Calculated properties

Crystal; Symmetry; Case; Functional; Remark; log10 of the vacancy concentration per host atom required to trap 50% of the F at 100 °C; log10 of the vacancy concentration per host atom required to trap 50% of the F at 400 °C; log10 of the vacancy concentration per host atom required to trap 50% of the F at 800 °C
Ti2AlC; P63/mmc, hexagonal; F at a vacancy trap on the C sublattice; PBEsol on rescaled r²SCAN geometries; not checked against measurements; -18.8; -10.5; -6.6
MoN; Pnma, orthorhombic; F at a vacancy trap on the Mo sublattice; PBEsol on rescaled r²SCAN geometries; not checked against measurements; -34.4; -19.3; -12.3
Mo2C; Pbcn, orthorhombic; F at a vacancy trap on the C sublattice; RPBE on rescaled r²SCAN geometries; not checked against measurements; -9.3; -5.0; -3.0
Ta4N3; I4/mmm; F trapped at a vacancy of N, the lowest of the inequivalent N sites; r²SCAN+rVV10 on rescaled r²SCAN geometries; "not checked against measurements; includes the vacancy's move to another kind of site"; -14.9; -8.2; -5.0
Ta4N5; I4/m, tetragonal; F at a vacancy trap on the Ta sublattice; r²SCAN; not checked against measurements; -13.6; -7.7; -4.9
Nb4N3; I4/mmm, tetragonal; F at a vacancy trap on the Nb sublattice, minimum-energy site among the crystallographically distinct Nb positions; PBEsol on rescaled r²SCAN geometries; "not checked against measurements; the lowest interstitial has a host atom off its site, which may take a high barrier to reach"; -23.6; -13.1; -8.2
HfC; Fm-3m, cubic; F at a vacancy trap on the Hf sublattice; r²SCAN+rVV10 on rescaled r²SCAN geometries; "not checked against measurements; the lone vacancy reconstructs, with host C displaced off the lattice sites"; -76.8; -42.1; -26.1
VN; P-6m2, hexagonal; F at a vacancy trap on the V sublattice; r²SCAN; not checked against measurements; -32.8; -18.6; -12.1